Simulation summary

We ran r²SCAN on an O atom (bonded to 1 Ga and 3 Zn; 3.16 Å from the defect) at an O vacancy holding one H (charge -1; as H on metal; the missing O was bonded to 1 Ga and 3 Zn; nearest metals Zn at 1.8 Å, Zn at 1.9 Å, Ga at 2.3 Å, Zn at 2.4 Å and Zn at 3.3 Å) in amorphous gallium zinc oxide with an atomic Ga:Zn ratio of 1:2 (remark: such values missed their lab check; a learned potential made the glass; metals trap two of the electrons, and in HSE06 such forms are almost never as stable as charge +1; includes a lasting rearrangement of the glass) and found that its quadrupole coupling C_Q of ¹⁷O is -3.63 MHz and its field-gradient asymmetry η is 0.40.
We ran r²SCAN on the N–Zr complex (N_O–Zr_Si) in alpha-quartz silica (in the q = +1 charge state) and found that its Bader charge of Si (one atom 4.1 Å from the defect's centre) is 3.22 e, its Bader charge of Si (one atom 4.3 Å from the defect's centre) is 3.23 e, its Bader charge of O (one atom 4.6 Å from the defect's centre) is -1.61 e and its Bader charge of O (one atom 5.5 Å from the defect's centre) is -1.61 e.
When an O atom (bonded to 2 Ga and 1 Zn at 1.83 to 2.01 Å) in amorphous Ga-Zn oxide (Ga:Zn = 1:1) (defect-free, quenched sample 8) is calculated with r²SCAN (remark: such values missed their lab check; a learned potential made the glass), the quadrupole coupling C_Q of ¹⁷O is 5.14 MHz and the field-gradient asymmetry η is 0.57.
We ran r²SCAN on a Zn atom (bonded to 4 O; 2.46 Å from the defect) at an O vacancy holding two H (charge 0; as two H on metals; the missing O was bonded to 2 In and 1 Zn; nearest metals Zn at 1.8 Å, In at 1.9 Å, In at 2.4 Å, In at 3.1 Å and Zn at 3.6 Å) in amorphous indium zinc oxide with an atomic In:Zn ratio of 1:2 (remark: not checked against measurements; a learned potential made the glass; with the core hole its sign may differ) and found that its initial-state Zn 1s binding-energy shift (relative to its element's mean in the defect-free film) is 0.05 eV and its initial-state Zn 1s binding-energy shift (relative to the same atom without the defect) is 0.27 eV.
When Y segregated at the Σ9 (221)[11̄0] symmetric tilt grain boundary in bcc Mo (solute coverage of one atom per 0.89 nm²) is calculated with RPBE (remark: only its sign in r2SCAN was checked against measurements), the Rice-Wang change in the work of separation per solute atom (negative if embrittling) (solute left where the cleavage finds it) is -0.33 eV.
When a shorted capacitor of wurtzite Al0.67Sc0.33N (0001) between Pt(111) electrodes (8 cation planes thick, ordered alloy with zigzag chains of the rarer cation, fcc Pt strained to fit the film, abrupt single-domain model, with Al in place of the metal of the electrode's first plane at its top interface, polarized toward the top interface) is calculated with LDA on r2SCAN+rVV10 geometries (remark: not checked against measurements; an electrode reconstructed), the shift of the top interface's electron barrier from the unmodified interface's is -0.80 eV.
We ran HSE06 on a Fe-for-La substitution in hexagonal lanthanum oxide in P3̄m1 (charge +2, spin 7/2, about Cs symmetry, nucleus: Fe with 4 O at 1.91 Å, part of the defect and with the most spin) and found that its net spin on the atom (in its Voronoi cell) is 4.194 electrons, its net s spin on the atom (in its PAW sphere) is 0.015 electrons, its net p spin on the atom (in its PAW sphere) is 0.055 electrons and its net d spin on the atom (in its PAW sphere) is 4.052 electrons.
When MoOCl₄/CH₃-covered tetragonal MoSi₂(112) (Si-terminated, 6.5 CH₃/nm²) (slab cell with a surface area of 1.24 nm²) is calculated with rev-vdW-DF2 (remark: the surface itself rearranges; the layer rearranges into a higher form than its reference, and a lower one may exist; an adsorbed state may be short-lived; the layer has a lower arrangement that the search missed; may include a further rebuilding of the surface), the Mo-O bond length within the adsorbate is 2.09 Å.
When Sn on Ga's site near the interface of amorphous Al2O3 on β-Ga2O3(-201) (2.3 Å into β-Ga₂O₃ from interface 1) is calculated with HSE06 (remark: one site in one model; shallow levels aren't counted), the stable charge across the gap of β-Ga2O3 is 1 e.
When an F atom (bonded to 3 In of the surface) of reacted MoF6 (split into F5MoO (with O from the slab, on In) and F (on In)) on hydroxylated bixbyite In₂O₃(111) surface with 3.4 bridging OH groups per nm² (adsorbed at a surface density of 0.56 × 10¹⁴ per cm²) is calculated with r2SCAN ΔSCF on r2SCAN+rVV10 geometries (remark: its lab check passed, but had no case like this; other products may be lower), the core-level F 1s binding energy (from the vacuum level of the adsorbate-free surface, calibrated to one measured line) is 689.21 eV.
We ran PBEsol ΔSCF on r2SCAN+rVV10 geometries on a Br atom (bonded to Hf, and to Co of the surface; one of 2 alike) of intact adsorbed HfBr4 on uncovered (0001) face of cobalt (adsorbed at a surface density of 1.19 × 10¹⁴ per cm²) (remark: not checked against measurements) and found that its core-level Br 3d5/2 binding-energy shift (relative to Br bonded to Hf in gaseous HfBr4, after adding the adsorbate-free surface's work function) is -2.09 eV.
We ran r²SCAN on hafnium at the coincidence interface of copper (111) with silicon-terminated 3C-SiC(111) (substituting on the most open Cu site, one solute atom per 0.72 nm², matched at 13:9 surface cells, rotated by 13.9°, SiC strained by -1.4% and -1.4%) (remark: not checked against measurements; an idealized interface, with no sites tried inside the SiC) and found that its segregation energy from a substitutional site in bulk Cu (negative if bound) is -0.40 eV.